First-principles data

r2SCAN+rVV10 run on hydroxylated α-cristobalite SiO2(101) (single silanols, 4.9 OH/nm²), reaction O-Zr(NEtMe)3* + H → O-Zr(NEtMe)2(NMeCHMe)* + H2 (hydrogen abstraction by a radical; following O-H* + Zr(NEtMe)4 → O-Zr(NEtMe)3* + HNEtMe; the grafted Zr is bonded to one O and one OH of the surface), slab area 1.63 nm² per cell (remark: the saddle may be that of another motion) finished: ΔE_ZPE for the forward barrier from the adsorbed state = -0.05 eV, ΔZPE (separated reactants → transition state) = 0.03 eV
RPBE run on interfacial F in the Al(111)/Ti-TiN(111) coincidence interface (Ti-terminated TiN), 0.90 nm² of interface per solute atom, surface cell ratio 13:12, relative rotation 16.1°, residual TiN strain -1.7% / -1.7% (remark: the same calculation in r2SCAN missed its lab check; an idealized interface, with no sites tried inside the TiN; the conductor would break within itself first; the fracture surfaces are metastable) finished: solute-induced change in the work of separation per solute atom in the Rice-Wang model, solute on the TiN side after fracture (negative = embrittling) = -2.01 eV
DFT-PBEsol run on Al2Au (Fm-3m, no. 225), antisite disorder, chemical long-range order 0.00 on a scale from 0 for random to 1 for ordered (remark: the lattice partly rebuilt itself on relaxing; a cell changed shape, which a film might not allow; not fully relaxed) finished: typical spacing from one gold atom to the closest other gold atom = 2.87 Å, typical dNN(Au→Al) = 2.54 Å, typical spacing from one aluminum atom to the closest other aluminum atom = 2.70 Å
DFT-r2SCAN run on amorphous In-Ga-Zn oxide (In:Ga:Zn = 1:3:2), O atom (bonded to 1 In, 2 Ga and 1 Zn; 3.58 Å from the defect) at an O vacancy (charge +2; the missing O was bonded to 3 Ga and 1 Zn; nearest metals Ga at 2.1 Å, Ga at 2.3 Å, Ga at 2.3 Å, Zn at 2.4 Å and Ga at 3.0 Å) (remark: such values missed their lab check; a learned potential made the glass) finished: ¹⁷O C_Q = 3.47 MHz, asymmetry parameter of the nuclear quadrupole interaction = 0.43
r2SCAN+rVV10 on rev-vdW-DF2 geometries run on ZrO2(001) (monoclinic, clean surface), ordered monolayer of the sulfonic acid C10H5F17O3S (R-SO3H → RSO3* + H*, R = 1H,1H,2H,2H-perfluorodecyl, H* on a surface anion), coverage 2.48 molecules nm⁻², 2 per surface cell (remark: not checked against measurements; the surface may rebuild to a lower form; includes a rearrangement of the surface) finished: ΔE_rxn per molecule (vs uncoated surface + gas, negative if favourable) = -3.94 eV
ωB97M-V/SMD//B3LYP-D4 run on the aqueous cleavage of the Ta-O bond of TaO(OH)2-OTaO(OH)2 (a cluster model of Ta2O5) by water, 2 further explicit waters, in pure water, hydrolysis (remark: this method missed its lab check; in ωB97M-V/SMD it lies below a neighboring minimum, so is no barrier from that side; includes the metal's uptake of water; the metal may hold too few waters; forms with a further bridge, which can be much lower, were left out) finished: relative Gibbs free energy of the Ta–O cleavage TS at 25 °C (separated reactants = 0) = -18.0 kJ/mol
r2SCAN molecular dynamics run on bare (-111)-oriented monoclinic HfO2 surface, one impact of a neutral 25 eV N atom, normal incidence, impact parameters 0.80 Å to O (1.2 Å deep) and 1.59 Å to Hf (1.2 Å deep), slab at 0 K, depth measured from the topmost host atom, positive inward (remark: the total energy wasn't well conserved; one trajectory, not a mean) finished: substrate kinetic energy Ek at 0.5 fs = 0.00 eV, substrate kinetic energy Ek at 3.9 fs = 0.00 eV, substrate kinetic energy Ek at 7.3 fs = 0.00 eV, substrate kinetic energy Ek at 10.7 fs = 0.01 eV, substrate kinetic energy Ek at 14.1 fs = 0.03 eV, substrate kinetic energy Ek at 18.1 fs = 1.14 eV
harmonic transition-state theory on r2SCAN+rVV10//rev-vdW-DF2 run on HCl(ad) → Cl(ad) + H(ad) on the Si-terminated CoSi2(111) slab pre-dosed with 5.4 N per nm², cell cross-section 1.12 nm^2 (remark: the same calculation in rev-vdW-DF2 missed its lab check on clean surfaces' barriers; the surface itself rearranges; the layer rearranges into a lower form than its reference; counts from the reactant's rearranged layer; may include a further rebuilding of the surface; the layer is metastable) finished: common logarithm of the rate constant of the back reaction in s⁻¹ per site, at 300 °C and unit coverages = 1.8
r2SCAN+rVV10 run on bare TiO2(101) (anatase), band of the Mo-O stretch of O bonded to Mo and Ti (one mode per cell) at the reacting site before the step MoO2Cl* → MoO2* + Cl* (earlier: MoO2Cl2 dissociates at its bond to Cl), supercell cross-section 1.2 nm² (remark: such values missed their lab check in r2SCAN+rVV10) finished: wave number (harmonic) = 883 cm^-1
DFT-HSE06 run on interstitial H near the HfO2/InAs(001) interface, the InAs being In-terminated, 4.7 Å into the amorphous HfO2 from interface 2, the lower cation-terminated (001) face of InAs against HfO2, bonded to 1 O at charge +1, bonded to 2 Hf at charge -1 (remark: one site in one model; this method missed its lab check) finished: effective correlation energy U_eff at charge state 0 = -3.33 eV
r2SCAN on r2SCAN+rVV10 geometries run on silicon oxycarbide (amorphous, 9 at% C, 0 at% H, model formula Si42C10O64), reaction Si-C + CH3OH → Si-OCH3 + H-C of one molecule with one Si-C bond, for a single site chosen for its low-energy transition state, bond length 2.05 Å, the Si under attack bound to 2 O and 2 C and the departing C to 4 Si, Si–C–Si angles to the bond 100°, 101° and 113° (remark: barely checked against measurements; the glass is a bond-switching model; probably about 0.2 eV too low, to judge by coupled cluster on molecules) finished: saddle-point energy (isolated molecule + pristine glass taken as zero) = 0.60 eV, E_act with respect to the molecule's most favorable state next to the bond = 0.81 eV
LC-ωPBE-D3(BJ)/SMD//B3LYP-D4 with no outer waters run on aqueous conversion of [Zn(C7H4O3)(H2O)4] (octahedral, singlet, ligand bound by 1 carboxyl O and 1 phenolic O) to [Zn(C7H4O3)(H2O)3] (trigonal bipyramidal, singlet, ligand bound by 1 carboxyl O and 1 phenolic O), balanced by liquid water; ligand, in any protonation state: salicylate (remark: not checked against measurements) finished: standard Gibbs free energy change at 25 °C = -7.4 kJ/mol
DD-PBE0 on HSE06 geometries run on 4H-CSi (P63mc, no. 186), scandium–carbon complex (ScSi–CSi), 4H polytype, charge 0, spin 1/2, on the hexagonal site of Si and the quasi-cubic site of Si, about Cs symmetry, nucleus: Si with 4 C at 1.84 to 1.88 Å, 1.86 Å from the atom with the most spin, mean of 2 alike (remark: the isotropic part lacks core polarization) finished: ²⁹Si Fermi contact term = 26.6 MHz, silicon-29 dipolar hyperfine coupling constant (A∥ − A_iso)/2 = 0.56 MHz
DFT (LDA) run on polar Pca2₁ Hf0.5Zr0.5O2 with anion-site C at 1.56% and charge-compensating O vacancies at 1.56% of the O sites, 0 GPa, one Hf16Zr16CO62 quasirandom supercell, lowest of the unconstrained ferroelectric switching paths found, 32 formula units (remark: not checked against measurements) finished: polarization reversal barrier = 26.6 meV per formula unit
DFT-HSE06 run on HfSiO4-on-silicon system with (001) substrate orientation, O atom (bonded to 2 Si at 1.68 to 1.78 Å and 1 Hf at 2.50 Å; 1.8 Å from the defect's centre; 0.3 Å into the amorphous HfSiO4 from the interface) at a Si dangling bond (backed by two Si and one O) (charge -1; 0.3 Å into the Si from the interface) in a stack (remark: one small model of the interface) finished: IAO partial charge on O in the ground state = -0.87 e
r2SCAN on HSE06 geometries run on zircon-type HfO4Si, silicon–silicon complex (SiHf–SiHf), charge +2, spin 1, about C1 symmetry, nucleus: Hf with 8 O at 2.08 to 2.33 Å, 4.01 Å from the atom with the most spin finished: N↑ − N↓ in the atom's Voronoi cell = -0.011 electrons